First-principles data

With PBEsol ΔSCF on r2SCAN+rVV10 geometries, we obtain for a C atom (in C4H12NSi; bonded to N and 3 C) of the adsorbed product of the step O-H* + SiH2(NHtBu)2 → O-SiH2(NHtBu)* + tBuNH2 on SiO2(101) (α-cristobalite, single SiOH: 4.9 nm⁻²) (adsorbed at an areal density of 0.61/nm²) (remark: not checked against measurements; the product may have lower forms) a core-level C 1s binding-energy shift (relative to C bonded to N and 3 C in gaseous SiH2(NHtBu)2) of 0.26 eV.